Calculated properties

Within r2SCAN+rVV10//rev-vdW-DF2, the reaction BOH* → OH* + B* on Mo(321) (remark: the same calculation in rev-vdW-DF2 missed its lab check) is found to have an activation barrier from the adsorbed reactant of 0.63 eV.
the Ru(0001) surface reaction cyclo[CH$_{2}$CH$_{2}$CH$_{2}$CHCH$_{2}$CH$_{2}$CHCH]* → 1,5-cyclooctadiene* + H* (cod: 1,5-cyclooctadiene) was studied in rev-vdW-DF2 (remark: this method missed its lab check), where its activation barrier from the adsorbed reactant equals 0.50 eV.